DFT results

Q: What does r2SCAN+rVV10 give for Li2SnTeO6 (Pnn2)?
A: The E_f is -1.81 eV/atom.

In the lab, Ni2SiO4 (Pnma) shows a formation enthalpy of -1397 kJ/mol (298 K).
Task: estimate the r2SCAN+U result for Ni2SiO4 (Pnma).
Answer: E_f -2.05 eV/atom